DFT results

Crystal, Symmetry, Case, Functional, Result
Td-tungsten ditelluride, -, "-3.6% biaxial strain parallel to (001), zero out-of-plane strain", DFT-LDA, density of states within about 0.4 eV of the Fermi level 0.265 states/eV per atom
IrCoNiSi6, I4mm, at 6 GPa, SevenNet-0 (machine-learned potential), volume 13.5 Å³/atom
monoclinic MnO₆SeSr₂, C2/m, -, PBE+U, magnetic moment 0.00 μB/atom
monoclinic zirconium platinum nickel silicide (ZrPtNi₂Si₄), Pm, -, DFT (PBEsol), formation energy -0.60 eV/atom
orthorhombic Zr-Fe-Ga compound ZrFe₆Ga₆, Immm, -, DFT-LDA, density of states within about 0.4 eV of the Fermi level 0.700 states/eV per atom; spin polarisation near the Fermi level -25.75 %; largest spin moment on one atom 1.616 μB
trigonal B₂NP, P3m1, -, r2SCAN meta-GGA, formation energy -0.28 eV/atom
monoclinic KS₂Sb, C2/c, strained +3.38% in shear between [001] and [010], r2SCAN meta-GGA, mean distance to the nearest neighbour 2.628 Å; shortest distance from K to its first shell of neighbours 3.202 Å; longest distance from K to its first shell of neighbours 3.257 Å
hexagonal Y-Ni-Al compound YNi₂Al₃, P6/mmm, -, PET-OMat-S (machine-learned potential), volume 15.9 Å³/atom